Calculated properties

A neutral magnesium antisite on the zinc site in a sheet of MgZnBi (simulation box of 24 atoms) was studied in DFT-PBEsol, where its near-Fermi-level density of states (DOS, window half-width ≈ 0.4 eV) equals 0.222 states/eV per atom.
Cu<sub>2</sub>CdGeSe<sub>3</sub>S [Cm, monoclinic] was studied in MACE-MPA-0 (machine-learned potential), where its average volume per atom equals 23.0 A^3/atom.
A neutral indium antisite on the gallium site (site 3 of 3) in Ba<sub>2</sub>In<sub>3</sub>Ga<sub>4</sub>Sn [P-4m2, tetragonal] (relative to the pure elements, supercell of 30 atoms) was studied in hybrid DFT (HSE06) (remark: doubtful: it includes the strain energy of another functional's geometry), where its formation energy E<sub>f</sub> equals 0.13 eV.
TiNiCuZn [F-43m, cubic] was studied in vdW-DF-cx, where its near-Fermi-level density of states (DOS, window half-width ≈ 0.4 eV) equals 0.698 states/eV per atom.
Within MACE-MPA-0 (machine-learned potential), La<sub>2</sub>PtGa [P2<sub>1</sub>/m, monoclinic] is found to have a ΔH<sub>f</sub> of -0.86 eV atom⁻¹.
Within hybrid DFT (HSE06), the Ge<sub>3</sub>Te<sub>4</sub> (0 0 1) surface [C2/m, monoclinic] (film thickness 12.4 Å) (remark: doubtful: it includes the strain energy of another functional's geometry) is found to have a surface formation energy of 0.08 J/m2.
Within optB88-vdW, BaSrSi [Pnma, orthorhombic] is found to have a calculated bandgap of 0.00 eV.
the CoCu<sub>2</sub>Al<sub>4</sub> (1 0 0) surface [C2/m, monoclinic] (film thickness 12.5 Å) was studied in hybrid DFT (HSE06), where its calculated bandgap equals 0.00 eV.